[vdW-DF2] Ti4N (Pm-3m, no. 221) (remark: doubtful: it includes the strain energy of another functional's geometry): formation enthalpy = -0.8 eV/atom
[r²SCAN] Al4GaPAs4 (Cm, no. 8): formation enthalpy = -0.6 eV/atom
[PET-OMat-S (machine-learned potential)] Ni2TiSi3 (I4/mmm, no. 139): formation enthalpy = -0.5 eV/atom
[r²SCAN] Bi3Mg2Sr4P (Cm, no. 8): formation enthalpy = -1.0 eV/atom